Calculated properties

Calculations on cubic K3MoF6 (potassium hexafluoromolybdate(III)) (space group #225) (pressure: 5 GPa) with MACE-MPA-0 (machine-learned potential) yield an average volume per atom of 17.6 A^3/atom. With SevenNet-l3i5 (machine-learned potential), we obtain for monoclinic Ru4GeSi3 (space group #6) an E_f of -0.51 eV per atom. Calculations on cubic Cs2GeI6 (space group #225) (in the unit cell of Cs2SnI6) with PBEsol yield a B0 of 8 GPa. Calculations on a sheet of MoTe2 (molybdenum ditelluride) (+1% in-plane biaxial strain) with HSE06 yield a calculated bandgap of 1.64 eV. With PBEsol, we obtain for tetragonal HfZrNbN3 (space group #107) a near-Fermi-level density of states (DOS, window half-width ≈ 0.2 eV) of 0.380 states/eV per atom. With rVV10, we obtain for orthorhombic AlBP2 (space group #38) a conduction-band effective mass of 0.55 m₀. With MEAM (force field), we obtain for orthorhombic MnFeCo2Ni4 (space group #25) an average volume per atom of 11.3 A^3/atom. Calculations on orthorhombic GaAlP2 (space group #31) (-3% (001) biaxial strain) with PBEsol (remark: without LO-TO splitting) yield a maximum zone-center phonon frequency (no LO-TO splitting) of 465 cm-1. With LDA, we obtain for orthorhombic Fe3NiB2 (space group #63) a near-Fermi-level density of states (DOS, window half-width ≈ 0.4 eV) of 0.714 states/eV per atom, a spin polarisation near the Fermi level of -24.21 % and a maximum site-projected spin moment of 2.191 Bohr magnetons. Calculations on a sheet of HfBr2 with WC (remark: doubtful) yield a directional harmonic mean hole mass ⟨1/mh*⟩⁻¹ of 0.928 m₀. With GW (G₀W₀@PBE), we obtain for orthorhombic LaScAl2O6 (space group #44) a calculated bandgap of 6.03 eV. With HSE06@PBE, we obtain for orthorhombic InAlP2 (space group #31) a calculated direct band gap of 2.294 eV. When Al0.5In0.5P (alloy, F-43m) is measured, the smallest direct gap is 2.61 eV (film, 6e+17 carriers per cm³, p-type cladding layer in laser structure, photoreflectance). With SevenNet-0 (machine-learned potential), we obtain for orthorhombic La2Pt2GaAs (space group #44) an E_f of -1.19 eV per atom. Calculations on hexagonal In2GaAlO6 (space group #187) (-1% (0001) biaxial strain) with PBE yield a ΔE vs. the undeformed cell of 2.235 meV atom⁻¹ and an average in-plane stress (tensile positive) of -3.143 GPa. With SevenNet-0 (machine-learned potential), we obtain for InCuO (space group Aem2) (-3% uniaxial strain along [100]) an average volume per atom of 17.2 A^3/atom. With PW91, we obtain for a sheet of SnSe2 (tin(IV) selenide) (-1.5% in-plane biaxial strain) a calculated direct band gap of 1.133 eV.